Computed values

formula; symmetry; theory; result
Sc5TaC4; Cm; r2SCAN+rVV10; "theoretical density 5.02 g/cm³; energy of cohesion 6.45 eV per atom; total density of states (TDOS) at EF 0.396 per eV per atom"
tetragonal GaZn2LiSe4; I-42m, tetragonal; r2SCAN+rVV10; "theoretical density 4.80 g/cm³; energy of cohesion 3.27 eV per atom"
orthorhombic MnNa3O4; Pmn21, orthorhombic; r2SCAN+U; "theoretical density 2.68 g/cm³; energy relative to competing phases 1 meV atom⁻¹"
CaPtGa5; P4/mmm; DFT (r2SCAN); "theoretical density 7.47 g/cm³; energy relative to competing phases 84 meV atom⁻¹; energy of cohesion 3.63 eV per atom; total density of states (TDOS) at EF 0.28 per eV per atom"